Computed values

CrZnKF6 [#163]
functional: r2SCAN+U shifted to the HSE06 gap
static refractive index n(0): 1.44
ion-clamped dielectric constant: 2.06
RI at 589 nm: 1.44
long-wavelength Δn: 0.021
optical anisotropy Δn (589 nm): 0.022
Abbe number Vd: 76

magnesium indium selenide (MgIn2Se4) [#2]
functional: r2SCAN+rVV10 shifted to the HSE06 gap
static refractive index n(0): 2.52
ion-clamped dielectric constant: 6.36
RI at 589 nm: 2.83
long-wavelength Δn: 0.087
optical anisotropy Δn (589 nm): 0.177
E_onset (direct absorption, α = 1/μm): 2.06 eV

Zr4O5N2 [#1]
functional: r2SCAN shifted to the HSE06 gap
static refractive index n(0): 2.35
ion-clamped dielectric constant: 5.51
RI at 589 nm: 2.42
long-wavelength Δn: 0.030
optical anisotropy Δn (589 nm): 0.035
Abbe number Vd: 25

Al2CeBa3O8 [#164]
functional: r2SCAN shifted to the HSE06 gap
static refractive index n(0): 1.88
ion-clamped dielectric constant: 3.53
RI at 589 nm: 1.92
long-wavelength Δn: 0.059
optical anisotropy Δn (589 nm): 0.064
Abbe number Vd: 27